Within harmonic transition-state theory on RPBE//rev-vdW-DF2, CH₃CHCHC(ads) → CH₂CHCHC(ads) + H(ads) on the Ir(100) surface is found to have a log10 of the forward rate constant in s⁻¹ at 200 °C of 6.1, a log10 of the forward rate constant in s⁻¹ at 300 °C of 7.2, a log10 of the forward rate constant in s⁻¹ at 400 °C of 8.0 and a base-10 logarithm of the per-site reverse rate constant in s⁻¹ at 300 °C and unit coverages of 6.1.

the reaction cyclo[C(CH3)CH2CH2CH2CH2]* → cyclo[C(CH3)CH2CH2CH2CH]* + H* on Rh(100) was studied in harmonic transition-state theory on rev-vdW-DF2 (remark: this method missed its lab check on barriers), where its log10 of the forward rate constant in s⁻¹ at 200 °C equals 12.3, its log10 of the forward rate constant in s⁻¹ at 300 °C equals 12.4, its log10 of the forward rate constant in s⁻¹ at 400 °C equals 12.5 and its base-10 logarithm of the per-site reverse rate constant in s⁻¹ at 300 °C and unit coverages equals 6.7.

Within harmonic transition-state theory on RPBE//rev-vdW-DF2, cleavage of one Mo–(CH₃)₃CN bond in adsorbed Mo((CH₃)₃CN)2(N(CH₃)₂)2 to give Mo((CH₃)₃CN)(N(CH₃)₂)2* + (CH₃)₃CN* on the Mo(321) slab precovered by 5.4 CO species per nm² (surface cell area 1.67 nm²) (remark: the barrier may be far too high, as the path may not begin at the reactant's lowest pose; the layer rearranges into a higher form than its reference, and a lower one may exist; may be too fast, as any rise to the separated fragments isn't counted; the reactant is unbound in this method, so this means little) is found to have a log10 of the forward rate constant in s⁻¹ at 200 °C of 1.7, a log10 of the forward rate constant in s⁻¹ at 300 °C of 3.4 and a log10 of the forward rate constant in s⁻¹ at 400 °C of 4.5.

Within harmonic transition-state theory on RPBE//rev-vdW-DF2, the elementary step CH₃CH₂I* ⟶ CH₂CH₂I* + H* on a Ru(0001) surface precovered with 2,4-dimethylpentadienyl (C7H11) at 1.3 nm⁻² (1.59 nm² cell, dmpd: 2,4-dimethylpentadienyl) (remark: the saddle is mainly another motion than the bond's breaking; may be too fast, as any rise to the separated fragments isn't counted; a reactant or product has no intact minimum; further bonds break past the saddle) is found to have a log10 of the forward rate constant in s⁻¹ at 200 °C of 10.8, a log10 of the forward rate constant in s⁻¹ at 300 °C of 11.1 and a log10 of the forward rate constant in s⁻¹ at 400 °C of 11.4.

Within harmonic transition-state theory on optB88-vdW//rev-vdW-DF2, AlH(CH₃)₂F* → AlH(CH₃)₂* + F* on Al/Ru-terminated RuAl(110) (remark: the same calculation in rev-vdW-DF2 missed its lab check on barriers; the barrier may be too low, as DFT didn't follow the whole path) is found to have a log10 of the forward rate constant in s⁻¹ at 200 °C of 5.1, a log10 of the forward rate constant in s⁻¹ at 300 °C of 6.5, a log10 of the forward rate constant in s⁻¹ at 400 °C of 7.5 and a base-10 logarithm of the per-site reverse rate constant in s⁻¹ at 300 °C and unit coverages of 5.8.

Within harmonic transition-state theory on rev-vdW-DF2, the splitting of surface-bound N(CH₃)₂ into surface-bound CH₃NCH₂ and one hydrogen adatom on the molybdenum/silicon-terminated (110) face of tetragonal MoSi₂ (remark: this method missed its lab check on barriers) is found to have a log10 of the forward rate constant in s⁻¹ at 200 °C of 3.3, a log10 of the forward rate constant in s⁻¹ at 300 °C of 4.8, a log10 of the forward rate constant in s⁻¹ at 400 °C of 5.9 and a base-10 logarithm of the per-site reverse rate constant in s⁻¹ at 300 °C and unit coverages of 1.9.

the reaction Al(Me-amd)(CH3)2* → Al(Me-amd)(CH3)* + CH3* on Al/Cu-terminated θ-CuAl2(101) (Me-amd: N,N'-dimethylacetamidinate) was studied in harmonic transition-state theory on RPBE//rev-vdW-DF2 (remark: the reactant is unbound in this method, so this means little), where its log10 of the forward rate constant in s⁻¹ at 200 °C equals 9.9, its log10 of the forward rate constant in s⁻¹ at 300 °C equals 10.4 and its log10 of the forward rate constant in s⁻¹ at 400 °C equals 10.7.

the reaction Al(N(CH3)2)(Me-amd)* → Al(N(CH3)2)* + Me-amd* on Al-terminated NiAl(100) (Me-amd: N,N'-dimethylacetamidinate) was studied in harmonic transition-state theory on RPBE//rev-vdW-DF2, where its log10 of the forward rate constant in s⁻¹ at 200 °C equals 13.0, its log10 of the forward rate constant in s⁻¹ at 300 °C equals 13.1, its log10 of the forward rate constant in s⁻¹ at 400 °C equals 13.1 and its base-10 logarithm of the per-site reverse rate constant in s⁻¹ at 300 °C and unit coverages equals 8.3.

Within harmonic transition-state theory on r²SCAN+rVV10//rev-vdW-DF2, the decomposition SiBrCH₃* → CH₃* + SiBr* on Si/Ti-terminated C54-structured TiSi₂(131) (axes a < b < c) (remark: the same calculation in rev-vdW-DF2 missed its lab check on barriers; the saddle has no imaginary mode on a rigid slab; the barrier may be too low, as DFT didn't follow the whole path) is found to have a log10 of the forward rate constant in s⁻¹ at 200 °C of -0.4, a log10 of the forward rate constant in s⁻¹ at 300 °C of 1.9, a log10 of the forward rate constant in s⁻¹ at 400 °C of 3.5 and a base-10 logarithm of the per-site reverse rate constant in s⁻¹ at 300 °C and unit coverages of 7.4.